DFT results

r²SCAN+rVV10 run on clean (111) surface of aluminum, C atom (in C5H5; bonded to H and 2 C, and to Al of the surface) of the adsorbed product of the step RuCp2 → Ru(C5H5)* + C5H5*, surface concentration Γ = 0.91 nm⁻² (remark: the product may have lower forms) finished: internuclear distance of the carbon-hydrogen bond = 1.08 Å, r(C-C) = 1.43 Å, adsorbate–surface C–Al bond length = 2.35 Å, height h above the top non-H atom of the adsorbate-free slab = 2.6 Å
r²SCAN ΔSCF on r²SCAN+rVV10 geometries run on clean (111) surface of palladium, Si atom (in C6H14NSi; bonded to N, and to 3 Pd of the surface) of reacted SiH3(NiPr2) (split into C6H14NSi (on Pd) and 3 × H (on Pd)), surface concentration Γ = 0.95 nm⁻² (remark: its lab check passed, but had no case like this; other products may be lower) finished: Si 2p3/2 binding energy (referenced to the Fermi level, calibrated to one measured line) = 99.67 eV
r2SCAN meta-GGA run on Ti-for-Ru substitution in amorphous Ru₅₀Zr₅₀, average over sites (remark: not checked against measurements; a learned potential made the glass; some hops differ from the host atom's; sites were chosen for an easy hop of the host's atom) finished: vacancy binding energy, Eb, with a neighbouring Ru vacancy (positive if attractive) = -0.44 eV
r²SCAN+rVV10 + harmonic transition-state theory on rescaled rev-vdW-DF2 geometries and vibrations run on near-surface outward diffusion of atomic F in the Si-terminated IrSi(011) slab, a, b, c labelled so that b < a < c, most weakly bound adatom of the F layer at 5.1 atoms per square nanometre (4 per cell), all other adatoms left adsorbed, from the lowest-energy site between 2.15 and 4.3 Å deep to the lowest-energy site no deeper than 2.15 Å (remark: not checked against measurements; a whole plane shifted sideways, so it may depend on the slab's size) finished: lg(k/s⁻¹) at 200 °C = 5.3, lg(k/s⁻¹) at 300 °C = 6.6, lg(k/s⁻¹) at 400 °C = 7.6
r2SCAN meta-GGA run on amorphous In-Zn oxide (In:Zn = 1:2), In atom (bonded to 5 O; 3.64 Å from the defect) at interstitial H (charge -1; as H on metal; nearest metals Zn at 1.6 Å, Zn at 1.7 Å, Zn at 3.2 Å, Zn at 3.2 Å and Zn at 3.2 Å) (remark: not checked against measurements; a learned potential made the glass; usually not the lowest form at this charge; without the cell's charged background, about 0.2 eV higher per unit of positive charge; with the core hole its sign may differ) finished: In 1s XPS binding energy shift (initial-state approximation) referenced to the mean of all In sites in the defect-free film = 0.15 eV, initial-state ΔBE(In 1s) vs. the same atom without the defect = -0.34 eV
r²SCAN+rVV10 run on a shorted capacitor of wurtzite Al0.67Sc0.33N (0001) between Ti-ended TiN(111) electrodes, 8 cation planes thick, ordered alloy with zigzag chains of the rarer cation, rock-salt TiN strained to fit the film, single domain, with In in place of all the outermost cations at its top interface, polarized away from the top interface, planes counted from the interface that the polarization points away from (remark: not checked against measurements; the electrode is strained by up to 5.6%; an interface reacted) finished: LDOS at EF (cation plane 1) = 0.090 per eV per cation, LDOS at EF (cation plane 2) = 0.0060 per eV per cation, LDOS at EF (cation plane 3) = 0.0016 per eV per cation, LDOS at EF (cation plane 4) = 0.00024 per eV per cation, LDOS at EF (cation plane 5) = 0.00044 per eV per cation, LDOS at EF (cation plane 6) = 0.0019 per eV per cation
r2SCAN meta-GGA run on amorphous 1:3:6 indium-gallium-zinc oxide, O atom (neighbours Ga at 1.88 Å (which has 4 O), Zn at 2.06 Å (4 O), Zn at 2.09 Å (4 O), In at 2.17 Å (5 O); 2.38 Å from the defect) at an O vacancy (charge +2; the missing O was bonded to 1 Ga and 3 Zn; nearest metals Zn at 2.2 Å, Ga at 2.3 Å, Zn at 2.5 Å, Zn at 2.6 Å and Ga at 3.1 Å) (remark: such values missed their lab check; a learned potential made the glass; includes a lasting rearrangement of the glass) finished: oxygen-17 quadrupolar coupling C_Q = -2.20 MHz, EFG tensor asymmetry = 0.73
r²SCAN ΔSCF run on zinc-blende GaAs in F-43m, Cu on Ga's site next to a vacancy of As, charge +1, atom: Ga with 3 As at 2.39 to 2.40 Å, 3.0 Å from the defect (remark: such values missed their lab check, which had only other elements; one k-point can split like atoms by about 0.3 eV; less sure, as charge may have moved towards the hole) finished: change in gallium 2p binding energy from its perfect-crystal value = 0.80 eV, core-hole screening component of the gallium 2p XPS chemical shift vs. the defect-free crystal = -0.07 eV
r²SCAN on r²SCAN+rVV10 geometries run on clean (110) surface of tantalum, surface Ta atom (bonded to 10 Ta, and to 2 C and 2 O of the adsorbate; level with the adsorbate-free surface's top heavy atom; one of 2 alike) beside the adsorbed product of the step W(CO)5* → W(CO)4* + CO* (earlier: W(CO)6 dissociates at its bond to CO), surface concentration Γ = 0.81 nm⁻² (remark: the product may have lower forms) finished: Bader charge on Ta in the ground state = 0.76 e, atoms-in-molecules (AIM) charge on Ta with the core vacancy present and its charge counted = 0.06 e, CLS_max − CLS_min for Ta 4f7/2 over like atoms (initial state) = 0.10 eV
RPBE at r²SCAN's lattice run on ZnO, S dopant on an O site neighboring a Zn monovacancy, charge -2, Cs symmetry, local vibrational mode: the 2nd highest of 4 found about its light atoms, in a phonon gap (remark: its lab check passed, but had no case like this) finished: harmonic wavenumber = 353 cm-1
DD-RSH-CAM run on Si₂CN₄ in Aea2, #41, Na dopant on a Si site finished: transition level ε(+3/0) measured from the VBM = 1.97 eV, transition level ε(+3/0) measured down from the CBM = 5.49 eV, transition level ε(0/-1) measured from the VBM = 2.59 eV, transition level ε(0/-1) measured down from the CBM = 4.87 eV, transition level ε(-1/-2) measured from the VBM = 2.85 eV, transition level ε(-1/-2) measured down from the CBM = 4.61 eV
r²SCAN+rVV10 run on amorphous As2Se3, reaction Se-Se + HF → Se-F + H-Se of one molecule with one Se-Se bond, at one 2.37 Å bond picked as typical, with the attacked Se bonded to 1 Se and 1 As, and the leaving Se to 1 Se and 1 As at an angle of 90° to the bond (remark: this method missed its lab check on reaction energies; a learned potential made the glass) finished: ΔE_rxn (vs. free molecule + empty glass, negative = favourable) = 1.37 eV